Simulation summary

* 1T-palladium diselenide: r²SCAN ratio of the two largest principal plasma energies (smaller/larger) 1, solar absorptivity of a planar surface 29 %, visible light transmittance of a film 10 nm thick 17 %, LSPR quality factor −ε′/ε″ (λ = 633 nm) 0.56, R(633 nm) 72 %, reflectance difference between polarizations at 633 nm 7 points
* Ag2 Cd1 In1 (space group Pmm2): r²SCAN ratio of the two largest principal plasma energies (smaller/larger) 0.98, solar absorptivity of a planar surface 22 %, visible light transmittance of a film 10 nm thick 20 %, LSPR quality factor −ε′/ε″ (λ = 633 nm) 0.96, R(633 nm) 76 %, reflectance difference between polarizations at 633 nm 9 points
* Zr2SiSb3 (space group P21/m): r²SCAN ratio of the two largest principal plasma energies (smaller/larger) 0.90, solar absorptivity of a planar surface 49 %, visible light transmittance of a film 10 nm thick 18 %, LSPR quality factor −ε′/ε″ (λ = 633 nm) 0.00, R(633 nm) 50 %, reflectance difference between polarizations at 633 nm 6 points
* ScTi2Co3 (space group P4/mmm): r2SCAN+rVV10 ratio of the two largest principal plasma energies (smaller/larger) 1, solar absorptivity of a planar surface 49 %, visible light transmittance of a film 10 nm thick 19 %, LSPR quality factor −ε′/ε″ (λ = 633 nm) 0.00, R(633 nm) 48 %, reflectance difference between polarizations at 633 nm 0 points